First-principles data

Cs4PbCl6 in R-3c, No. 167 / DFT (PBE) (remark: doubtful) / hole conductivity effective mass (directional harmonic mean) 5.069 m₀
Ta4Nb3MoC6 in Pm, No. 6 / DFT (PBEsol) / cell volume per atom 12 Å³/atom
β-Si3N4 in P63/m, neutral N interstitial, 28-atom cell, Si-rich / DFT (PBE) (remark: doubtful: it includes the strain energy of another functional's geometry) / E_f 7.3 eV
ScZnGaO4 in R3m, No. 160 / DFT (r2SCAN) / cell volume per atom 12 Å³/atom
D022 VAl3 (100) surface in I4/mmm, No. 139, 3.7 Å slab / DFT (PBEsol) / E_vac − E_F 4.4 eV
TaW2 (001) surface in Fmmm, No. 69, 6.8 Å slab / DFT (PBE) / density of states within about 0.2 eV of the Fermi energy 0.943 states/eV per atom
LiO in P-62m, No. 189, neutral Li vacancy defect (v_Li) (site 1 of 2), supercell size: 36 atoms, chemical potential limit: Li-rich / SCAN (remark: doubtful: it includes the strain energy of another functional's geometry) / E_f 3.9 eV
4H-ZnSe in P63mc, (10-10) surface, 10.3 Å film / PET-OMat-S (machine-learned potential) / surface energy γ 0.4 J/m2; vs experiment: ZnSe (F-43m): surface energy 0.6 J/m² ((110) face, fracture energy, fracture experiments)
w-BN in P63mc, neutral B vacancy, 48-atom cell, N-rich / DFT (PBEsol) (remark: doubtful: it includes the strain energy of another functional's geometry) / E_f 5.4 eV
SbVSe4 in P-6m2, No. 187, substitutional Ti on the vanadium site (Ti_V), biaxially strained by +2% in the ordered crystal's own (0001) plane, 1 out of 4 / rev-vdW-DF2 / density of states within about 0.4 eV of the Fermi energy 0.560 states/eV per atom / spin polarisation near the Fermi level 9.07 % / highest spin moment of any atom 1.065 μ_B
ordered TaAs0.5P0.5 in Imm2, No. 44, substitutional Hf on the Ta site (Hf_Ta) (next to 2 As and 4 P), dopant: Hf, 10% / DFT (PBE) / density of states within about 0.4 eV of the Fermi energy 0.265 states/eV per atom
PbBi2Sb2Te7 in P3m1, No. 156, substitutional Mg on the Sb site (Mg_Sb) (site 2 of 2), 1 of 6 replaced / PBE+D3 / theoretical width of the largest electronic gap close to E_F 0.302 eV / theoretical energy gap between occupied and unoccupied states 0.000 eV
FeCo3 in P4/mmm, (110) surface, 5.3 Å film / DFT (PBE) / surface energy γ 2.5 J/m2
Cu2GaAlO4 in C2/m, neutral Cu vacancy, under +2.4% of biaxial strain in the (10-10) plane, 32-atom cell, from the pure elements / SevenNet-0+D3(BJ) (machine-learned potential) / E_f 1.0 eV
ZrTaS2Se2 in Pm, No. 6, 2D sheet, 2-layer-thick film / r²SCAN+D3(BJ) (remark: doubtful) / density of states within about 0.2 eV of the Fermi energy 0.397 states/eV per atom
NbC, (0001) film, about 9 Å thick, with Al for the outermost Nb / DFT (PBEsol) / density of states within about 0.2 eV of the Fermi energy 0.267 states/eV per atom